First-principles data

optPBE-vdW gives a neutral zinc vacancy (V_{Zn}) (site 4 of 7) in CdZn₇S₆Se₂ (P3m1) (48 atoms/cell) (remark: doubtful: the moment doesn't fit the electron count, so bands are partly filled on this k-mesh) a total magnetic moment per cell of 0.733 Bohr magnetons and a largest local magnetic moment (spin contribution) of 0.075 Bohr magnetons.
r2SCAN+rVV10 predicts that chromium substituting for tin (Cr_{Sn}) in ilmenite-type ZnSnO₃ (R-3) (1 of 8 replaced) has a substitutional energy of -0.46 eV.
r²SCAN predicts that aluminum substituting for tantalum (Al_{Ta}) in TaB₂ (P-3m1) (1 of 18 replaced) has an electronic density of states near the Fermi level (within about 0.4 eV) of 0.303 states/eV per atom.
r²SCAN predicts that Ta₂NbWRu₂(100) (Cmmm) (film 8.9 angstroms in thickness) has an electronic density of states near the Fermi level (within about 0.2 eV) of 0.762 states/eV per atom.
r2SCAN+D3(BJ)-ATM gives ScV₂B₆(10-10) (P6/mmm) (film 13.6 angstroms in thickness) a work function of 5.48 eV.
PET-MAD-S 1.6 (machine-learned potential) gives a neutral silicon-on-tin antisite defect (Si_{Sn}) (site 1 of 2) in Sn₃Si₁₁ (I-4m2) (28-atom host supercell, Sn-rich regime) a defect formation energy of -0.46 eV.
HSE12s+SOC gives zinc substituting for aluminum (Zn_{Al}) (next to 12 Al) in AuAl₇ (Fm-3m) (1 of 56 replaced) (remark: doubtful) an electronic density of states near the Fermi level (within about 0.4 eV) of 0.318 states/eV per atom.
HISS predicts that a freestanding sheet of In₃Ga₃SeTe₅ (Cm) (2-layer) (remark: doubtful) has a conduction band minimum below the vacuum level of 3.50 eV.
SOGGA11 gives Hf2NbAl (Cmcm) an electronic density of states near the Fermi level (within about 0.4 eV) of 0.935 states/eV per atom.
GGA-PBEsol gives Cr2FeAl (F-43m) (remark: doubtful) an a of 5.685 Å.
WC gives Au₂Cu(010) (Pnma) (film 6.0 angstroms in thickness) (remark: doubtful) an electronic density of states near the Fermi level (within about 0.2 eV) of 0.320 states/eV per atom.
r²SCAN predicts that SrCuZnGe₂ (P4/nmm) (remark: doubtful) has an electronic density of states near the Fermi level (within about 0.2 eV) of 0.290 states/eV per atom.